Compound  Symmetry  System  Method  Remark  Result  lab value
SnIn2Ni3  P6/mmm, hexagonal  -  MACE-MPA-0 (machine-learned potential)  -  C44 41.30 GPa; polycrystalline Poisson's ratio ν (Hill average) 0.292; polycrystalline longitudinal elastic wave velocity vl 4.560 km s⁻¹; speed of sound (shear waves, polycrystal) 2.472 km s⁻¹; elastic-constant Debye temperature TD 316.4 K  -
InCo2Ti  Fm-3m, cubic  -  r2SCAN meta-GGA  doubtful  net spin moment 0.3 μ_B/atom  -
LuOI  P4/nmm, tetragonal  using the LaOI cell parameters  r²SCAN+D3(BJ)  -  theoretical energy gap 3.5 eV  -
ordered CuIn0.5Ga0.5S2  I-4, tetragonal  ε = +1.5% along [110], all other strain components zero  DD-RSH-CAM  -  theoretical Eg (direct) 2.193 eV  -
ordered Mg0.2Zn0.8S0.6Te0.4  Imm2, orthorhombic  -  HSE06 hybrid DFT  -  theoretical Eg (direct) 2.107 eV  -
B5P3NSb  R3m, rhombohedral  -  GFN1-xTB (tight binding)  -  DOS near EF (about ±0.2 eV) 0.068 states/eV per atom  -
MgZn6O7  R3m  -  r2SCAN meta-GGA  doubtful  c-axis component of the lattice thermal conductivity tensor at 300 K 26.86 W/(m·K)  -
Fr2Tl2I3Br  Pm  -  HSE06 hybrid DFT  -  theoretical Eg (direct) 3.811 eV  -
chalcopyrite CuInS2  I-42d  -  r2SCAN meta-GGA  -  C44 39.77 GPa; polycrystalline Poisson's ratio ν (Hill average) 0.336; polycrystalline longitudinal elastic wave velocity vl 4.822 km s⁻¹; speed of sound (shear waves, polycrystal) 2.396 km s⁻¹; elastic-constant Debye temperature TD 289.2 K  Debye temperature = 264 K (bulk)
AlPd2Mg2  Immm, orthorhombic  -  HSE06 hybrid DFT  -  lowest zone-center optical phonon frequency (negative if imaginary) 74.07 cm⁻¹  -
AcAgPH  P4/nmm, tetragonal  -  HSE06 hybrid DFT  -  theoretical Eg (direct) 0.606 eV  -
Al3La2Si  Pmm2, orthorhombic  -  DFT (PBEsol)  doubtful  DOS near EF (about ±0.2 eV) 0.396 states/eV per atom  -
SnGaAu2Sr  Imm2, orthorhombic  -  PBEsol+D3  -  DOS near EF (about ±0.2 eV) 0.464 states/eV per atom  -
ZnSiN2  I-42d  -  PET-OMAD-S (machine-learned potential)  without LO-TO splitting  highest phonon wavenumber at q = 0 (without LO–TO splitting) 870 cm⁻¹  -
chalcopyrite ZnGeP2  I-42d  +3.6% biaxial strain in the (001) plane  r2SCAN meta-GGA  -  lattice parameter a 5.640 Å; unit-cell edge length c 10.38 Å; mass per unit volume 4.023 g/cc; average nearest-neighbour interatomic distance 2.367 Å; smallest first-neighbour distance of zinc 2.404 Å; maximum first-shell bond length around zinc 2.404 Å  unstrained ZnGeP2 (chalcopyrite, I-42d): a = 5.465, c = 10.708 Å (single crystal), density = 4.17 g/cm³
ordered LiSrP0.5As0.5  P-6m2, hexagonal  -  DFT (PBEsol)  -  bulk modulus K 45 GPa  -